DFT results

BaWN3 (C2/m), (001) surface, 12.4 Å film by r²SCAN+SOC (remark: doubtful: it includes the strain energy of another functional's geometry) → surface energy 1.1 J m-2
(101)-oriented η-Mn₃N₂ surface (I4/mmm), 8.2 Å thick film by PBEsol (remark: not the ground state; doubtful: the cells may be in different spin or electronic states, so their differences needn't come from the stated change) → surface energy 1.6 J m-2